crystal  space group  case  theory  remark  result
CdSnSb2  I-42d  -0.75% biaxial strain in the (001) plane  PET-MAD-S 1.6 (machine-learned potential)  -  volume 34.7 A^3/atom
rock-salt HfN  No. 225  (111)-plane biaxial strain: +3.6%  PBE  -  DOS near EF (about ±0.2 eV) 0.315 states/eV per atom; average Fermi velocity 10.38 10⁵ m/s; average in-plane normal stress (+ tensile, − compressive) 15.18 GPa
ordered Cd0.5Hg0.5Se0.5Te0.5  No. 160  (0001)-plane biaxial strain: +3%  PBE+D3(BJ)  -  calculated Eg 0.00 eV
Li2SbTaO6  No. 146  -  HSE06@PBE  -  calculated Eg 4.77 eV
GaAl2As3  Imm2  at 6 GPa  HSE06@PBE  -  calculated Eg 1.95 eV
Mn6RuPdN2  P4/mmm  -  PBEsol  doubtful: it includes the strain energy of another functional's geometry  E_form -0.24 eV atom⁻¹
Al4Ga2NAs5  No. 156  -  GFN1-xTB (tight binding)  -  softest optical mode frequency at q = 0 (negative if unstable) 27.94 cm⁻¹
Y2V2AlSb  Amm2  -  PBEsol  not the ground state  calculated Eg 0.00 eV